First-principles data

1. TaFeCoGa in F-43m: r2SCAN + spin-orbit coupling local orbital moment on Fe for spin quantisation along the a axis 0.038 μB
2. CrFe14Co in Cmmm: r2SCAN + spin-orbit coupling local orbital moment on Cr for spin quantisation along the c axis -0.019 μB, local orbital moment on Cr for spin quantisation along the a axis -0.017 μB
3. Ti6FeRh in I4/mmm: r2SCAN + spin-orbit coupling local orbital moment on Fe for spin quantisation along the c axis 0.025 μB, local orbital moment on Rh for spin quantisation along the c axis 0.015 μB, local orbital moment on Fe for spin quantisation along the a axis 0.025 μB, local orbital moment on Rh for spin quantisation along the a axis 0.017 μB
4. TiCrGeC in P-3m1: r2SCAN + spin-orbit coupling local orbital moment on Cr for spin quantisation along the c axis -0.013 μB, local orbital moment on Cr for spin quantisation along the a axis -0.010 μB
5. MnNi9Si2 in P4/mmm: r2SCAN + spin-orbit coupling local orbital moment on Mn for spin quantisation along the c axis 0.013 μB, local orbital moment on Mn for spin quantisation along the a axis 0.014 μB
6. YCrFeSi2 in I-4m2: r2SCAN + spin-orbit coupling local orbital moment on Cr for spin quantisation along the c axis -0.001 μB, local orbital moment on Fe for spin quantisation along the c axis 0.053 μB, local orbital moment on Cr for spin quantisation along the a axis -0.003 μB, local orbital moment on Fe for spin quantisation along the a axis 0.053 μB
7. CuMnHfSe4 in Imma: r2SCAN + spin-orbit coupling local orbital moment on Mn for spin quantisation along the c axis 0.018 μB, local orbital moment on Cu for spin quantisation along the a axis 0.010 μB, local orbital moment on Mn for spin quantisation along the a axis 0.017 μB, local orbital moment on Hf for spin quantisation along the a axis -0.004 μB
8. MgFe3Ru3P4 in P-6m2: r2SCAN + spin-orbit coupling local orbital moment on Ru for spin quantisation along the c axis 0.008 μB, m_orb(Fe) for M ∥ [120] 0.043 μB, m_orb(Ru) for M ∥ [120] 0.021 μB